Relaxed structures from a DFT study of Zr at the coincidence interface of Cu(111) with C-terminated 3C-SiC(-1-1-1)

They can include metastable forms and reference structures, such as a clean host or a free molecule. Learned potentials proposed many of the starting structures, and made any amorphous part.

A periodic cell (C36Cu90Si36Zr), relaxed in r2SCAN with the first 31 atoms held:
163
Lattice="8.8487 2.1895 0 -6.3205 6.5684 0 0 0 24.6943" pbc="T T T"
C 0.001 0.001 20.831
C 5.888 1.471 20.833
C -2.095 2.19 20.832
C 0.859 2.926 20.833
C 3.794 3.65 20.831
C -1.263 5.11 20.837
C 1.683 5.849 20.832
C 4.634 6.554 20.833
C -3.376 7.291 20.832
Si -0.4 1.711 21.481
Si 2.542 2.426 21.503
Si 5.48 3.178 21.503
Si -2.523 3.886 21.495
Si 0.427 4.63 21.495
Si 3.36 5.346 21.503
Si -4.638 6.063 21.481
Si -1.692 6.813 21.495
Si 1.25 7.556 21.481
Cu 0.001 0.001 23.526
Cu -1.202 2.199 23.702
Cu 1.297 2.203 23.661
Cu 3.759 2.185 23.695
Cu 6.296 2.212 23.661
Cu 2.542 4.413 23.695
Cu 5.08 4.353 23.695
Cu -3.814 6.512 23.702
Cu 3.789 6.536 23.661
Cu 1.228 6.618 23.702
Cu -2.509 4.327 23.794
Cu 0.038 4.422 23.794
Cu -1.317 6.581 23.794
Cu 0.062 1.425 1.042
Cu -5.025 5.801 1.048
Cu 1.308 8.022 1.044
Cu 2.585 1.421 1.086
Cu 5.105 1.456 1.108
Cu -1.207 3.621 1.112
Cu 1.327 3.612 1.097
Cu 3.838 3.624 1.104
Cu 6.371 3.638 1.082
Cu -2.493 5.804 1.117
Cu 0.042 5.828 1.115
Cu 2.558 5.811 1.081
Cu 5.082 5.804 1.109
Cu 1.355 0.671 3.123
Cu 0.098 2.858 3.135
Cu 7.679 2.871 3.12
Cu 1.353 5.054 3.147
Cu 0.095 7.262 3.146
Cu 2.611 7.25 3.122
Cu -2.443 2.869 3.151
Cu 2.624 2.86 3.153
Cu 5.149 2.882 3.156
Cu -3.716 5.057 3.151
Cu -1.176 5.059 3.157
Cu 3.868 5.058 3.157
Cu -2.433 7.251 3.158
Cu -1.128 2.11 5.187
Cu 1.401 2.103 5.197
Cu 3.932 2.116 5.211
Cu 6.456 2.121 5.2
Cu -2.402 4.303 5.195
Cu 0.134 4.299 5.192
Cu 2.657 4.297 5.211
Cu 5.181 4.311 5.21
Cu -6.187 6.491 5.189
Cu -3.657 6.497 5.203
Cu -1.123 6.499 5.203
Cu 1.402 6.493 5.196
Cu 3.916 6.497 5.204
Cu -1.093 3.545 7.234
Cu 6.492 3.557 7.248
Cu -2.346 5.738 7.246
Cu 0.177 1.352 7.251
Cu 2.713 1.36 7.271
Cu 5.234 1.366 7.273
Cu 1.435 3.536 7.255
Cu 3.962 3.544 7.278
Cu -4.881 5.745 7.256
Cu 0.185 5.736 7.251
Cu 2.702 5.733 7.263
Cu 5.22 5.745 7.261
Cu 1.439 7.928 7.25
Cu 1.483 0.615 9.328
Cu -2.32 2.825 9.298
Cu 0.186 2.778 9.299
Cu 5.285 2.811 9.346
Cu 7.792 2.796 9.304
Cu -3.568 5.006 9.31
Cu -1.026 4.963 9.29
Cu 1.49 4.955 9.317
Cu 4.01 4.987 9.337
Cu -2.285 7.159 9.343
Cu 0.23 7.158 9.318
Cu 2.751 7.176 9.32
Cu 2.743 2.781 9.36
Cu -6.118 6.442 11.343
Cu -1.131 2.049 11.365
Cu 6.653 1.951 11.352
Cu 1.365 2.07 11.374
Cu 0.284 4.148 11.388
Cu -2.226 4.324 11.376
Cu 2.829 4.285 11.403
Cu 5.377 4.362 11.389
Cu -0.893 6.268 11.365
Cu 1.591 6.338 11.351
Cu -3.613 6.433 11.366
Cu 4.112 6.484 11.361
Zr 4.098 2.005 11.802
C -1.287 5.128 13.241
C 2.919 0.758 13.284
C 5.842 1.5 13.255
C -2.147 2.231 13.254
C 8.805 2.219 13.319
C 0.787 2.941 13.257
C 3.742 3.676 13.272
C -4.239 4.411 13.309
C 1.65 5.857 13.306
Si -0.468 1.726 13.884
Si 2.422 2.473 13.942
Si 5.48 3.23 13.925
Si -2.557 3.924 13.889
Si 0.39 4.644 13.891
Si 3.334 5.4 13.898
Si -4.685 6.101 13.897
Si -1.706 6.782 13.923
Si 1.234 7.563 13.88
C -0.453 1.726 15.792
C 2.501 2.451 15.809
C 5.448 3.183 15.799
C -2.546 3.914 15.792
C 0.395 4.636 15.793
C 3.349 5.369 15.796
C -4.658 6.104 15.798
C -1.708 6.83 15.8
C 1.23 7.56 15.788
Si 1.229 1.228 16.428
Si 4.189 1.962 16.428
Si 7.144 2.691 16.422
Si -0.865 3.424 16.428
Si 2.082 4.163 16.43
Si 5.034 4.894 16.427
Si -2.978 5.608 16.428
Si -0.017 6.339 16.428
Si 2.923 7.075 16.417
C 1.249 1.228 18.314
C 4.197 1.956 18.312
C 7.148 2.687 18.31
C -0.852 3.418 18.316
C 2.094 4.15 18.315
C 5.047 4.875 18.313
C -2.963 5.603 18.314
C -0.016 6.338 18.314
C 2.934 7.067 18.308
Si 2.934 0.734 18.944
Si 5.885 1.473 18.944
Si -2.112 2.201 18.945
Si 8.835 2.198 18.937
Si 0.835 2.93 18.946
Si 3.781 3.66 18.944
Si 1.671 5.853 18.945
Si 4.62 6.574 18.943
Si -1.276 5.118 18.951

A periodic cell (C36Cu90Si36Zr), relaxed in r2SCAN with the first 31 atoms held:
163
Lattice="8.8487 2.1895 0 -6.3205 6.5684 0 0 0 24.6943" pbc="T T T"
C 0.001 0.001 20.831
C 5.888 1.471 20.833
C -2.095 2.19 20.832
C 0.859 2.926 20.833
C 3.794 3.65 20.831
C -1.263 5.11 20.837
C 1.683 5.849 20.832
C 4.634 6.554 20.833
C -3.376 7.291 20.832
Si -0.4 1.711 21.481
Si 2.542 2.426 21.503
Si 5.48 3.178 21.503
Si -2.523 3.886 21.495
Si 0.427 4.63 21.495
Si 3.36 5.346 21.503
Si -4.638 6.063 21.481
Si -1.692 6.813 21.495
Si 1.25 7.556 21.481
Cu 0.001 0.001 23.526
Cu -1.202 2.199 23.702
Cu 1.297 2.203 23.661
Cu 3.759 2.185 23.695
Cu 6.296 2.212 23.661
Cu 2.542 4.413 23.695
Cu 5.08 4.353 23.695
Cu -3.814 6.512 23.702
Cu 3.789 6.536 23.661
Cu 1.228 6.618 23.702
Cu -2.509 4.327 23.794
Cu 0.038 4.422 23.794
Cu -1.317 6.581 23.794
Cu 0.025 1.356 1.038
Cu -5.063 5.734 1.046
Cu 2.548 1.352 1.088
Cu 5.067 1.39 1.112
Cu 1.288 3.542 1.1
Cu -1.243 3.553 1.11
Cu 3.799 3.553 1.099
Cu 6.333 3.568 1.083
Cu -2.527 5.737 1.119
Cu 2.518 5.743 1.088
Cu 5.045 5.735 1.1
Cu 0.001 5.763 1.118
Cu 1.268 7.954 1.053
Cu 1.283 0.541 3.123
Cu -2.513 2.741 3.146
Cu 0.025 2.725 3.138
Cu 7.608 2.742 3.125
Cu -3.788 4.927 3.146
Cu 3.798 4.924 3.148
Cu 2.538 7.122 3.129
Cu 2.552 2.729 3.153
Cu 5.077 2.751 3.157
Cu -1.245 4.928 3.16
Cu 1.277 4.923 3.151
Cu -2.504 7.12 3.162
Cu 0.02 7.131 3.152
Cu -1.236 1.918 5.199
Cu 1.295 1.913 5.199
Cu 3.824 1.924 5.215
Cu 6.349 1.928 5.202
Cu -2.504 4.116 5.196
Cu 0.026 4.101 5.204
Cu 2.547 4.106 5.207
Cu 5.08 4.117 5.205
Cu -3.763 6.305 5.2
Cu -1.228 6.301 5.21
Cu 1.288 6.302 5.2
Cu 3.809 6.297 5.19
Cu 2.557 8.494 5.194
Cu -5.019 5.48 7.234
Cu 5.083 5.492 7.243
Cu 1.302 7.679 7.25
Cu 0.041 1.105 7.268
Cu 2.566 1.109 7.274
Cu -1.235 3.29 7.257
Cu 1.293 3.278 7.269
Cu 3.819 3.3 7.264
Cu 6.35 3.297 7.26
Cu -2.483 5.49 7.259
Cu 0.042 5.474 7.264
Cu 2.551 5.478 7.256
Cu -1.221 7.678 7.267
Cu 5.084 2.495 9.325
Cu 7.612 2.487 9.318
Cu 1.314 4.636 9.339
Cu -3.723 4.676 9.294
Cu -1.199 4.651 9.322
Cu 3.827 4.702 9.313
Cu 6.323 4.68 9.303
Cu -5.001 6.823 9.321
Cu 0.067 6.846 9.322
Cu -2.458 6.863 9.331
Cu 2.576 6.856 9.296
Cu 0.024 2.456 9.36
Cu 2.563 2.47 9.363
Cu 6.284 1.633 11.344
Cu 2.431 8.185 11.319
Cu 3.896 1.616 11.41
Cu -1.428 1.677 11.351
Cu -2.421 3.829 11.394
Cu 0.097 3.859 11.422
Cu 2.675 3.92 11.398
Cu 5.018 3.893 11.401
Cu -3.587 5.959 11.374
Cu -1.123 5.957 11.381
Cu 1.396 6.015 11.351
Cu 3.935 6.173 11.358
Zr 1.261 1.525 11.788
C 2.941 0.853 13.234
C 0.028 0.133 13.27
C 5.895 1.564 13.309
C -2.124 2.29 13.257
C 0.831 3.048 13.312
C 3.797 3.771 13.264
C -4.198 4.483 13.263
C -1.266 5.199 13.287
C 1.695 5.949 13.324
Si -0.485 1.819 13.941
Si 2.575 2.59 13.945
Si 5.473 3.257 13.888
Si -2.529 3.986 13.9
Si 0.421 4.759 13.921
Si 3.378 5.465 13.886
Si -4.624 6.144 13.91
Si -1.675 6.907 13.883
Si 1.266 7.649 13.876
C -0.423 1.778 15.811
C 2.527 2.507 15.809
C 5.474 3.239 15.793
C -2.525 3.96 15.797
C 0.421 4.7 15.81
C 3.378 5.428 15.795
C -4.627 6.159 15.794
C -1.692 6.884 15.786
C 1.27 7.625 15.788
Si 1.263 1.283 16.429
Si 4.221 2.011 16.428
Si 7.155 2.741 16.429
Si -0.842 3.483 16.437
Si 2.108 4.22 16.432
Si 5.058 4.933 16.428
Si -2.942 5.659 16.427
Si 0.001 6.404 16.421
Si 2.948 7.124 16.42
C 1.265 1.257 18.312
C 4.211 1.986 18.313
C 7.163 2.719 18.314
C -0.838 3.448 18.319
C 2.11 4.181 18.316
C 5.06 4.904 18.316
C -2.95 5.631 18.313
C -0.003 6.374 18.311
C 2.952 7.098 18.31
Si 0 0.036 18.938
Si 2.949 0.76 18.945
Si 5.896 1.501 18.946
Si -2.101 2.227 18.947
Si 0.849 2.958 18.946
Si 3.794 3.686 18.946
Si -4.215 4.41 18.944
Si 1.683 5.882 18.943
Si -1.262 5.147 18.95

A periodic cell (C36Cu90Si36Zr), relaxed in r2SCAN with the first 31 atoms held:
163
Lattice="8.8487 2.1895 0 -6.3205 6.5684 0 0 0 24.6943" pbc="T T T"
C 0.001 0.001 20.831
C 5.888 1.471 20.833
C -2.095 2.19 20.832
C 0.859 2.926 20.833
C 3.794 3.65 20.831
C -1.263 5.11 20.837
C 1.683 5.849 20.832
C 4.634 6.554 20.833
C -3.376 7.291 20.832
Si -0.4 1.711 21.481
Si 2.542 2.426 21.503
Si 5.48 3.178 21.503
Si -2.523 3.886 21.495
Si 0.427 4.63 21.495
Si 3.36 5.346 21.503
Si -4.638 6.063 21.481
Si -1.692 6.813 21.495
Si 1.25 7.556 21.481
Cu 0.001 0.001 23.526
Cu -1.202 2.199 23.702
Cu 1.297 2.203 23.661
Cu 3.759 2.185 23.695
Cu 6.296 2.212 23.661
Cu 2.542 4.413 23.695
Cu 5.08 4.353 23.695
Cu -3.814 6.512 23.702
Cu 3.789 6.536 23.661
Cu 1.228 6.618 23.702
Cu -2.509 4.327 23.794
Cu 0.038 4.422 23.794
Cu -1.317 6.581 23.794
Cu 0.045 1.463 1.04
Cu -5.041 5.837 1.047
Cu 1.293 8.059 1.04
Cu 2.569 1.457 1.082
Cu 5.088 1.492 1.103
Cu 1.311 3.646 1.1
Cu -1.221 3.657 1.112
Cu 3.822 3.659 1.102
Cu 6.356 3.676 1.084
Cu -2.506 5.84 1.11
Cu 2.543 5.845 1.076
Cu 5.066 5.839 1.105
Cu 0.026 5.863 1.111
Cu 1.321 0.742 3.114
Cu 0.065 2.926 3.139
Cu 2.594 2.925 3.149
Cu 7.647 2.942 3.12
Cu -3.741 5.127 3.135
Cu 1.322 5.121 3.143
Cu 0.064 7.333 3.139
Cu 2.58 7.316 3.111
Cu -2.475 2.94 3.151
Cu 5.119 2.95 3.154
Cu -1.204 5.128 3.151
Cu 3.837 5.124 3.151
Cu -2.463 7.319 3.151
Cu -1.182 2.215 5.192
Cu 1.352 2.206 5.194
Cu 3.89 2.213 5.21
Cu 6.413 2.225 5.202
Cu -2.441 4.411 5.195
Cu 0.087 4.398 5.192
Cu 2.612 4.392 5.199
Cu 5.137 4.412 5.21
Cu -6.234 6.585 5.171
Cu -3.71 6.601 5.182
Cu -1.165 6.6 5.193
Cu 1.354 6.592 5.184
Cu 3.884 6.601 5.176
Cu 0.101 1.469 7.222
Cu 1.371 3.666 7.248
Cu -4.939 5.877 7.238
Cu -2.415 5.898 7.224
Cu 0.125 5.866 7.247
Cu 2.666 5.871 7.208
Cu 1.382 8.05 7.246
Cu 2.642 1.497 7.261
Cu 5.186 1.497 7.27
Cu -1.154 3.683 7.254
Cu 3.904 3.678 7.271
Cu 6.427 3.692 7.269
Cu 5.177 5.89 7.253
Cu 1.388 0.766 9.307
Cu 0.109 2.906 9.286
Cu 2.644 2.949 9.34
Cu 7.698 2.926 9.302
Cu -2.398 2.998 9.343
Cu 1.465 5.137 9.259
Cu -3.637 5.203 9.3
Cu -1.139 5.176 9.285
Cu 3.969 5.165 9.298
Cu 0.173 7.298 9.337
Cu 2.703 7.332 9.29
Cu -2.372 7.375 9.32
Cu 5.198 2.971 9.351
Cu -1.222 2.127 11.342
Cu -6.189 6.596 11.333
Cu 1.582 6.598 11.339
Cu 4.064 6.66 11.346
Cu 6.445 2.119 11.388
Cu 1.379 2.166 11.387
Cu 2.875 4.431 11.355
Cu -2.401 4.523 11.4
Cu -3.625 6.713 11.361
Cu -1.148 6.695 11.408
Cu 3.922 2.288 11.459
Zr 0.205 4.419 11.535
Cu 5.286 4.424 11.471
C 3.774 3.643 13.233
C 2.923 0.732 13.295
C 0.81 2.933 13.294
C 6.716 4.377 13.257
C -1.268 5.101 13.251
C 1.623 5.789 13.262
C 4.618 6.568 13.293
C -0.452 8.013 13.27
C 2.5 8.74 13.321
Si -0.452 1.688 13.885
Si 2.507 2.44 13.887
Si 5.457 3.15 13.871
Si -2.553 3.879 13.896
Si 3.347 5.341 13.861
Si -4.661 6.078 13.885
Si -1.711 6.814 13.9
Si 1.231 7.522 13.877
Si 0.41 4.622 14.054
C -0.443 1.7 15.793
C 2.514 2.433 15.791
C 5.46 3.158 15.779
C -2.542 3.89 15.794
C 3.351 5.345 15.776
C -4.649 6.078 15.796
C -1.701 6.805 15.797
C 1.243 7.528 15.79
C 0.399 4.616 15.875
Si 1.248 1.211 16.415
Si 4.198 1.943 16.417
Si 7.146 2.667 16.411
Si -0.875 3.384 16.448
Si 2.112 4.128 16.442
Si 5.039 4.86 16.41
Si -2.969 5.591 16.425
Si -0.022 6.341 16.449
Si 2.935 7.051 16.411
C 1.255 1.215 18.309
C 4.202 1.944 18.31
C 7.153 2.673 18.307
C -0.851 3.402 18.327
C 2.102 4.137 18.322
C 5.049 4.86 18.306
C -2.959 5.589 18.315
C -0.013 6.328 18.328
C 2.941 7.051 18.307
Si 5.887 1.466 18.945
Si 8.841 2.187 18.931
Si 0.841 2.916 18.945
Si 3.788 3.647 18.944
Si 6.736 4.374 18.943
Si 1.677 5.843 18.945
Si 4.625 6.561 18.939
Si -3.381 7.292 18.94
Si -1.275 5.107 18.953

A periodic cell (C36Cu90Si36Zr), relaxed in r2SCAN with the first 31 atoms held:
163
Lattice="8.8487 2.1895 0 -6.3205 6.5684 0 0 0 24.6943" pbc="T T T"
C 0.001 0.001 20.831
C 5.888 1.471 20.833
C -2.095 2.19 20.832
C 0.859 2.926 20.833
C 3.794 3.65 20.831
C -1.263 5.11 20.837
C 1.683 5.849 20.832
C 4.634 6.554 20.833
C -3.376 7.291 20.832
Si -0.4 1.711 21.481
Si 2.542 2.426 21.503
Si 5.48 3.178 21.503
Si -2.523 3.886 21.495
Si 0.427 4.63 21.495
Si 3.36 5.346 21.503
Si -4.638 6.063 21.481
Si -1.692 6.813 21.495
Si 1.25 7.556 21.481
Cu 0.001 0.001 23.526
Cu -1.202 2.199 23.702
Cu 1.297 2.203 23.661
Cu 3.759 2.185 23.695
Cu 6.296 2.212 23.661
Cu 2.542 4.413 23.695
Cu 5.08 4.353 23.695
Cu -3.814 6.512 23.702
Cu 3.789 6.536 23.661
Cu 1.228 6.618 23.702
Cu -2.509 4.327 23.794
Cu 0.038 4.422 23.794
Cu -1.317 6.581 23.794
Cu 0.021 1.453 1.04
Cu -5.07 5.828 1.04
Cu 1.264 8.051 1.04
Cu 2.542 1.447 1.076
Cu 5.061 1.485 1.098
Cu -1.246 3.649 1.112
Cu 1.285 3.638 1.097
Cu 3.795 3.651 1.095
Cu 6.33 3.668 1.078
Cu -2.535 5.829 1.112
Cu 2.512 5.838 1.077
Cu 5.038 5.832 1.098
Cu -0.003 5.855 1.111
Cu 1.274 0.724 3.112
Cu -2.525 2.928 3.144
Cu 0.017 2.911 3.134
Cu 2.544 2.908 3.137
Cu 5.072 2.938 3.137
Cu 7.598 2.929 3.112
Cu -3.799 5.108 3.135
Cu 1.267 5.105 3.143
Cu 3.782 5.112 3.138
Cu -2.514 7.302 3.143
Cu 0.01 7.315 3.134
Cu 2.526 7.304 3.113
Cu -1.257 5.111 3.154
Cu 0.011 0.004 5.168
Cu -1.253 2.197 5.183
Cu 1.282 2.18 5.182
Cu 3.823 2.195 5.183
Cu 6.339 2.204 5.181
Cu -2.523 4.388 5.196
Cu 0.008 4.373 5.197
Cu 2.532 4.364 5.185
Cu 5.054 4.397 5.184
Cu -3.777 6.568 5.183
Cu -1.245 6.572 5.195
Cu 1.271 6.569 5.183
Cu 3.79 6.573 5.182
Cu 0.009 1.459 7.226
Cu 2.579 1.472 7.213
Cu 5.099 1.466 7.247
Cu 1.268 3.627 7.247
Cu 3.806 3.651 7.247
Cu 6.308 3.68 7.216
Cu -5.044 5.849 7.225
Cu 2.532 5.806 7.215
Cu 5.053 5.864 7.248
Cu 1.286 8.03 7.226
Cu -1.264 3.655 7.258
Cu 0.021 5.829 7.257
Cu -2.505 5.853 7.257
Cu 1.335 0.779 9.235
Cu 7.538 2.95 9.236
Cu 2.558 7.233 9.235
Cu -0.032 2.893 9.317
Cu 2.556 2.923 9.309
Cu 5.069 2.933 9.308
Cu -2.57 2.971 9.318
Cu 1.275 5.039 9.317
Cu -1.244 5.115 9.326
Cu 3.806 5.104 9.31
Cu -3.777 5.175 9.318
Cu -2.442 7.333 9.318
Cu 0.072 7.277 9.317
Cu 6.229 2.061 11.341
Cu -1.439 2.209 11.344
Cu 1.216 2.357 11.342
Cu 1.366 6.397 11.343
Cu 3.985 6.547 11.342
Cu -3.666 6.735 11.345
Cu 3.769 2.247 11.434
Cu 5.054 4.327 11.436
Cu -0.064 4.35 11.411
Cu 2.61 4.394 11.434
Cu -2.495 4.476 11.409
Cu -1.174 6.523 11.413
Zr -6.302 6.571 11.428
C 3.795 3.651 13.234
C -1.261 5.111 13.219
C 2.95 0.734 13.289
C -2.105 2.189 13.286
C 0.837 2.91 13.283
C -4.216 4.394 13.286
C 1.692 5.841 13.287
C -0.404 8.027 13.282
C 0.003 0.002 13.501
Si -0.432 1.73 13.945
Si 2.526 2.437 13.875
Si 5.481 3.159 13.875
Si -2.523 3.896 13.881
Si 0.422 4.625 13.882
Si 3.378 5.357 13.876
Si -4.604 6.083 13.948
Si -1.682 6.811 13.882
Si 1.253 7.52 13.944
C -0.426 1.719 15.832
C 2.532 2.438 15.784
C 5.477 3.164 15.783
C -2.524 3.9 15.788
C 0.418 4.623 15.788
C 3.375 5.351 15.784
C -4.618 6.083 15.833
C -1.679 6.809 15.788
C 1.258 7.531 15.832
Si 1.269 1.224 16.429
Si 4.215 1.947 16.411
Si 7.159 2.678 16.428
Si -0.844 3.416 16.435
Si 2.109 4.139 16.412
Si 5.06 4.867 16.411
Si -2.939 5.596 16.435
Si -0.003 6.32 16.435
Si 2.955 7.052 16.429
C 1.267 1.22 18.318
C 4.212 1.945 18.308
C 7.162 2.678 18.318
C -0.839 3.413 18.323
C 2.109 4.141 18.308
C 5.062 4.865 18.308
C -2.944 5.592 18.323
C -0.004 6.325 18.323
C 2.953 7.054 18.318
Si 0.002 0.001 18.933
Si 5.896 1.464 18.941
Si -2.101 2.193 18.941
Si 0.85 2.924 18.941
Si 3.794 3.651 18.936
Si 1.684 5.843 18.941
Si 4.637 6.564 18.941
Si -3.37 7.295 18.941
Si -1.262 5.11 18.955

A periodic cell (C36Cu90Si36Zr), relaxed in r2SCAN with the first 31 atoms held:
163
Lattice="8.8487 2.1895 0 -6.3205 6.5684 0 0 0 24.6943" pbc="T T T"
C 0.001 0.001 20.831
C 5.888 1.471 20.833
C -2.095 2.19 20.832
C 0.859 2.926 20.833
C 3.794 3.65 20.831
C -1.263 5.11 20.837
C 1.683 5.849 20.832
C 4.634 6.554 20.833
C -3.376 7.291 20.832
Si -0.4 1.711 21.481
Si 2.542 2.426 21.503
Si 5.48 3.178 21.503
Si -2.523 3.886 21.495
Si 0.427 4.63 21.495
Si 3.36 5.346 21.503
Si -4.638 6.063 21.481
Si -1.692 6.813 21.495
Si 1.25 7.556 21.481
Cu 0.001 0.001 23.526
Cu -1.202 2.199 23.702
Cu 1.297 2.203 23.661
Cu 3.759 2.185 23.695
Cu 6.296 2.212 23.661
Cu 2.542 4.413 23.695
Cu 5.08 4.353 23.695
Cu -3.814 6.512 23.702
Cu 3.789 6.536 23.661
Cu 1.228 6.618 23.702
Cu -2.509 4.327 23.794
Cu 0.038 4.422 23.794
Cu -1.317 6.581 23.794
Cu 0.033 1.446 1.033
Cu -5.06 5.819 1.044
Cu 1.275 8.038 1.045
Cu 2.551 1.442 1.08
Cu 5.071 1.474 1.1
Cu -1.242 3.64 1.106
Cu 1.293 3.631 1.103
Cu 3.805 3.643 1.1
Cu 6.337 3.654 1.074
Cu -2.527 5.82 1.112
Cu 0.007 5.845 1.112
Cu 2.522 5.828 1.083
Cu 5.046 5.822 1.105
Cu 1.291 0.708 3.114
Cu -2.51 2.894 3.137
Cu 0.023 2.9 3.126
Cu 2.559 2.898 3.147
Cu 5.087 2.915 3.144
Cu 7.627 2.911 3.103
Cu -3.784 5.087 3.141
Cu -2.498 7.285 3.139
Cu 0.032 7.294 3.138
Cu 2.546 7.283 3.125
Cu -1.243 5.091 3.151
Cu 1.286 5.09 3.154
Cu 3.8 5.091 3.157
Cu -1.228 2.163 5.189
Cu 1.282 2.175 5.165
Cu 3.837 2.168 5.185
Cu 6.39 2.184 5.159
Cu -2.504 4.328 5.169
Cu 2.554 4.348 5.219
Cu 0.027 4.354 5.205
Cu 5.079 4.352 5.209
Cu -6.272 6.545 5.187
Cu -3.755 6.544 5.174
Cu -1.22 6.544 5.18
Cu 1.303 6.545 5.207
Cu 3.818 6.542 5.211
Cu 0.036 1.428 7.247
Cu 2.542 1.452 7.19
Cu 5.165 1.454 7.186
Cu -2.48 5.762 7.191
Cu 1.343 8.001 7.247
Cu -1.23 3.604 7.259
Cu 1.284 3.622 7.266
Cu 3.828 3.594 7.285
Cu 6.367 3.63 7.251
Cu -4.989 5.819 7.263
Cu 0.035 5.81 7.276
Cu 2.569 5.797 7.275
Cu 5.084 5.79 7.266
Cu 1.236 0.674 9.339
Cu 0.024 2.828 9.332
Cu -2.485 2.918 9.346
Cu 7.593 2.877 9.323
Cu 5.132 2.985 9.345
Cu -3.748 5.013 9.334
Cu -1.133 4.999 9.348
Cu 2.631 7.245 9.335
Cu 0.184 7.25 9.331
Cu 2.508 2.933 9.351
Cu 1.321 5.059 9.353
Cu 3.821 5.055 9.359
Zr -2.441 7.276 9.363
Cu 6.293 2.018 11.369
Cu -1.336 2.105 11.384
Cu 1.238 2.174 11.39
Cu 0.052 4.245 11.447
Cu -2.443 4.417 11.42
Cu 1.438 6.425 11.386
Cu 3.956 6.555 11.395
Cu 2.518 8.707 11.356
Cu 2.636 4.333 11.47
Cu 5.114 4.325 11.487
Cu -1.063 6.422 11.528
Cu -3.803 6.592 11.478
Cu 3.796 2.175 11.586
C -0.003 0.008 13.336
C 2.956 0.759 13.321
C 0.82 2.933 13.275
C 3.785 3.661 13.263
C -4.21 4.401 13.308
C 6.716 4.388 13.279
C -1.267 5.114 13.263
C 1.685 5.833 13.308
C -0.425 8.018 13.3
Si -0.437 1.709 13.879
Si 2.504 2.462 13.898
Si 5.47 3.159 13.886
Si -2.533 3.9 13.901
Si 0.416 4.631 13.906
Si 3.376 5.366 13.889
Si -4.647 6.094 13.91
Si -1.688 6.815 13.92
Si 1.267 7.544 13.889
C -0.432 1.714 15.793
C 2.521 2.446 15.797
C 5.471 3.167 15.791
C -2.528 3.901 15.8
C 0.416 4.627 15.803
C 3.373 5.359 15.796
C -4.632 6.095 15.81
C -1.687 6.815 15.81
C 1.262 7.544 15.801
Si 1.255 1.228 16.418
Si 4.207 1.954 16.42
Si 7.16 2.68 16.414
Si -0.846 3.411 16.426
Si 2.105 4.148 16.423
Si 5.056 4.87 16.419
Si -2.952 5.599 16.431
Si 0.001 6.331 16.428
Si 2.949 7.062 16.419
C 1.261 1.223 18.313
C 4.208 1.95 18.314
C 7.161 2.68 18.311
C -0.84 3.411 18.318
C 2.107 4.145 18.316
C 5.059 4.866 18.314
C -2.951 5.595 18.321
C -0.004 6.332 18.32
C 2.949 7.059 18.314
Si -0.001 0.005 18.931
Si 2.945 0.729 18.94
Si 5.894 1.468 18.939
Si -2.102 2.193 18.939
Si 0.847 2.925 18.94
Si 3.792 3.654 18.94
Si -1.264 5.112 18.948
Si 1.682 5.848 18.941
Si 4.632 6.566 18.94
